Cs$_{2}$Ti$_{3}$O$_{6}$ (space group P$\bar{1}$) | r2SCAN meta-GGA | crystallographic density D$_{x}$: 3.49 g/cm3 | energy above the lowest-energy combination of other phases: 42 meV atom⁻¹ | atomisation energy per atom: 5.79 eV atom⁻¹ | electronic density of states at the Fermi level N(E$_{F}$): 0.14 per eV per atom
AuScHf$_{2}$N$_{2}$ (space group P6$_{3}$/mmc) | DFT-LDA | crystallographic density D$_{x}$: 12.64 g/cm3 | energy above the lowest-energy combination of other phases: 99 meV atom⁻¹ | electronic density of states at the Fermi level N(E$_{F}$): 0.23 per eV per atom
Ni2Zn3Ga (space group P-3m1) | r2SCAN meta-GGA | crystallographic density D$_{x}$: 8.55 g/cm3 | energy above the lowest-energy combination of other phases: 84 meV atom⁻¹ | atomisation energy per atom: 2.96 eV atom⁻¹ | electronic density of states at the Fermi level N(E$_{F}$): 0.30 per eV per atom
CsTa2WTeSe3S2 (space group Pmm2) | r2SCAN meta-GGA | crystallographic density D$_{x}$: 6.48 g/cm3 | energy above the lowest-energy combination of other phases: 37 meV atom⁻¹ | atomisation energy per atom: 5.02 eV atom⁻¹ | electronic density of states at the Fermi level N(E$_{F}$): 0.36 per eV per atom
tungsten trioxide (space group Pna2$_{1}$) | r2SCAN+U | crystallographic density D$_{x}$: 6.37 g/cm3 | energy above the lowest-energy combination of other phases: 10 meV atom⁻¹; vs experimental value: WO3 (P21/c): density 7.27 g/cm³
SrSn$_{2}$As$_{2}$ (space group R$\bar{3}$m) | r2SCAN+rVV10 | crystallographic density D$_{x}$: 5.73 g/cm3 | energy above the lowest-energy combination of other phases: -30 meV atom⁻¹ | atomisation energy per atom: 3.65 eV atom⁻¹ | electronic density of states at the Fermi level N(E$_{F}$): 0.02 per eV per atom
Zr3C2As2 (space group P-3m1) | r2SCAN meta-GGA | crystallographic density D$_{x}$: 6.51 g/cm3 | energy above the lowest-energy combination of other phases: 241 meV atom⁻¹ | atomisation energy per atom: 6.24 eV atom⁻¹ | electronic density of states at the Fermi level N(E$_{F}$): 0.40 per eV per atom
Pt$_{4}$Be (space group I4/m) | r2SCAN meta-GGA | crystallographic density D$_{x}$: 18.91 g/cm3 | energy above the lowest-energy combination of other phases: 76 meV atom⁻¹ | atomisation energy per atom: 5.56 eV atom⁻¹ | electronic density of states at the Fermi level N(E$_{F}$): 0.95 per eV per atom